First-principles data

Crystal; Space group; System; Theory; Result
orthorhombic K2Pd3Te4; Fmmm, #69; Se substituting for Te, 1-in-16 replacement; r2SCAN; "lattice constant a 6.592 Å; lattice constant b 11.91 Å; lattice constant c 13.90 Å; mean distance from the doped site to its 3 nearest neighbours 2.491 Å; change in volume per atom -0.897 %"
tetragonal Zr4Ag; I4/mmm, #139; -; PBEsol; "lattice constant a 3.156 Å; lattice constant c 21.16 Å; density 7.453 g/cm³; mean distance to the nearest neighbour 3.045 Å; shortest distance between two atoms 2.989 Å"
Hf2Zr3Sb3; P63/mcm; -; r2SCAN; "lattice constant a 8.455 Å; lattice constant c 5.738 Å"
monoclinic ordered Y2Ru3Si0.25Ge4.75; C2, #5; -; r2SCAN; "lattice constant a 13.65 Å; lattice constant b 9.827 Å; lattice constant c 11.48 Å"
scheelite-type CaMoO4; I41/a, #88; Cr substituting for Mo, 1-in-4 replacement; r2SCAN; "lattice constant a 5.201 Å; lattice constant c 11.46 Å; mean distance from the doped site to its 4 nearest neighbours 1.665 Å; change in volume per atom -0.784 %"
Hf2Nb2CN3; P4/mmm; Ti substituting for Hf (next to 6 N), 1 in 8; r2SCAN; "lattice constant a 4.463 Å; lattice constant c 4.500 Å; mean distance from the doped site to its 6 nearest neighbours 2.213 Å; change in volume per atom -1.006 %"
monoclinic YIn2SnSe4; P2/m, #10; -; r2SCAN; "lattice constant a 7.451 Å; lattice constant b 4.125 Å; lattice constant c 7.524 Å"
trigonal AcHgO6I; P312, #149; -; r2SCAN; "lattice constant a 5.644 Å; lattice constant c 5.122 Å"